Computed values

Q: What does MS-PBEl give for a (11-20)-oriented surface of rhombohedral Al₄PtCo₂Ru (R-3m, No. 166) (t_film = 4.1 Å)?
A: The density of states within about 0.2 eV of the Fermi energy is 0.658 states/eV per atom, the degree of spin polarisation around E_F is -27.52 % and the largest atomic spin magnetic moment is 1.485 μ_B.